| formula | space group | system | functional | remark | result |
|---|---|---|---|---|---|
| alpha-quartz silicon dioxide | - | nearest-neighbor C<sub>O</sub>–Al<sub>Si</sub> pair, charge state +1 | DFT-r2SCAN | - | mean Bader charge on 2 Si atoms at 3.4 Å from the defect centre 3.22 e; Bader charge on a single O atom at 3.4 Å from the defect centre -1.60 e; Bader charge on a single O atom at 3.6 Å from the defect centre -1.62 e; Bader charge on a single O atom at 3.8 Å from the defect centre -1.61 e; Bader charge on a single O atom at 3.9 Å from the defect centre -1.61 e; Bader charge on a single Si atom at 3.9 Å from the defect centre 3.22 e |
| CH<sub>3</sub>-terminated Si(111) (one CH<sub>3</sub> per surface Si atom) | - | surface Si atom (bonded to C and 2 Si, and to O of the adsorbate; 1.6 Å below the adsorbate-free surface's top heavy atom) beside reacted H2O2 (split into H2O (with no bond to the surface) and O (on Si)), coverage = 0.87/nm2 | r²SCAN on r²SCAN+rVV10 geometries | other products may be lower | ground-state QTAIM charge of Si 1.52 e; Bader charge of Si with the core hole (hole charge included) 0.47 e |
| 4H-silicon carbide | - | P<sub>Si</sub> defect, 4H polytype, charge +1, on the Si site with 4 C at 1.88 to 1.89 Å, atom: Si with 4 C at 1.87 to 1.92 Å, 3.1 Å from the defect | DFT-r2SCAN | - | Si Bader charge q (ground state) 2.73 e; defect-induced change in the Bader charge on silicon -0.01 e |
| β-silicon nitride | P6<sub>3</sub>/m | nearest-neighbor V<sub>Si</sub>–V<sub>N</sub> pair, charge -1, on the N site with 3 Si at 1.73 Å and the N site with 3 Si at 1.73 to 1.74 Å, atom: Si with 3 N at 1.76 to 1.78 Å, 1.6 Å from the defect | DFT-r2SCAN | the vacancy's electrons may be shared out unevenly | Si Bader charge q (ground state) 2.23 e; defect-induced change in the Bader charge on silicon -0.85 e |